formula; space group; system; functional; remark; surface energy [J/m^2]
ZnSiPAs; R3m; (11-20) surface, 5.8 Å film; PBE+D3; doubtful: it includes the strain energy of another functional's geometry; 0.62
La2OS2; #62; (010) surface plane, 8.1 Å thin film; PBEsol; -; 0.94
Cs2Te; #62; (001) surface plane, 11.4 Å thin film; PET-MAD-S 1.6 (machine-learned potential); -; 0.19
Mo5W; #12; (100) surface plane, 7.7 Å thin film; EAM (force field); -; 2.55
Ru; -; (10-10) surface plane, 7.1 Å thin film; PW91; doubtful: it includes the strain energy of another functional's geometry; 2.93
Pt6STe5; #8; (010) surface plane, 11.7 Å thin film; PBEsol; -; 1.03
SnNiCoSi; #99; (110) surface plane, 9.1 Å thin film; PBEsol; doubtful: it includes the strain energy of another functional's geometry; 0.94
FeB-type TiSi; #62; (001) surface plane, 12.5 Å thin film; r²SCAN; doubtful: it includes the strain energy of another functional's geometry; 2.57